| Compound | Space group | Case | Functional | Remark | Result |
|---|---|---|---|---|---|
| rutile GeO2 | P42/mnm | N on O's site next to interstitial H, charge +1, Cs symmetry | HSE06 at r2SCAN's lattice | - | d(H–O) at the defect 0.984 angstrom; H···O distance from the defect H atom to the nearest acceptor it points toward 1.921 angstrom; average N–Ge bond length over 3 bonds to the defect N 1.918 angstrom |
| HfZrO4 (HZO) | Pc | nearest-neighbor H_i–Ti_Hf pair, polar orthorhombic polymorph, Hf/Zr ordered in alternate (001) layers, net charge 0, local symmetry C1 | RPBE at r2SCAN's lattice | - | d(H–O) at the defect 0.978 angstrom; H···O distance from the defect H atom to the nearest acceptor it points toward 2.073 angstrom |
| tetragonal SrTiO3 | I4/mcm | Na on Sr's site next to interstitial H, charge 0, C1 but nearly Cs symmetry | RPBE at r2SCAN's lattice | the perfect host has unstable modes in r2SCAN | d(H–O) at the defect 0.969 angstrom; H···O distance from the defect H atom to the nearest acceptor it points toward 2.217 angstrom |
| hexagonal lanthanum oxide | P-3m1 | nearest-neighbor H_i–Y_La pair, q = +1, point group C1 | r2SCAN | - | d(H–O) at the defect 0.979 angstrom; H···O distance from the defect H atom to the nearest acceptor it points toward 1.913 angstrom; net integrated spin magnetization 0 Bohr magnetons |